First-principles data

* indium phosphide, magnesium–cadmium defect pair (Mg<sub>In</sub>–Cd<sub>In</sub>): DFT-HSE06 (remark: the host may rearrange around Cd_In–Mg_In(0)) E<sub>bind</sub> for (Cd<sub>In</sub>–Mg<sub>In</sub>)<sup>0</sup> from Cd<sub>In</sub><sup>-</sup> + Mg<sub>In</sub><sup>-</sup> + 2 h⁺ (positive if bound) 0.08 eV